Simulation summary

Q: What does HSE give for a vacant N site adjacent to Ga replacing Al in wurtzite AlN [P6₃mc] (charge 0, spin 1/2, about C1 symmetry, nucleus: Al with 3 N at 1.88 to 1.91 Å, 3.09 Å from the atom with the most spin)?
A: The ²⁷Al quadrupolar coupling constant is 9.13 MHz, the EFG asymmetry (V_xx − V_yy)/V_zz is 0.55, the Voronoi atomic spin population ρ is 0.123 electrons, the s-projected spin magnetization within the atom's PAW sphere is 0.012 electrons, the p-orbital spin population in the atom's PAW sphere is 0.018 electrons and the d-orbital spin population in the atom's PAW sphere is 0.008 electrons.

Task: estimate the HSE result for a vacancy of O next to interstitial H in theta-Al2O3 [C2/m] (charge 0, spin 1/2, on the O site with 3 Al at a mean 1.79 Å, about Cs symmetry, nucleus: Al with 1 H at 1.72 Å and 5 O at 1.85 to 2.01 Å, 3.37 Å from the atom with the most spin) (remark: this charge is never the stable one; the sign means little, as η is near 1).
Answer: ²⁷Al quadrupolar coupling constant 4.68 MHz and EFG asymmetry (V_xx − V_yy)/V_zz 0.96